First-principles data

compound & symmetry & case & method & lattice thermal conductivity [W/(m K)] & isotopically pure lattice thermal conductivity [W/(m K)] & lattice thermal conductivity in 100 nm grains [W/(m K)] & lattice thermal diffusivity [mm²/s] & isochoric heat capacity [MJ/(m³ K)] & heat capacity weighted anharmonic linewidth percent of frequency \\
\hline
cubic Lu$_{2}$CaO$_{4}$ & Fd$\bar{3}$m & at 300 K & r2SCAN & 15 & 15 & 6.3 & 6.5 & 2.27 & 1.7 \\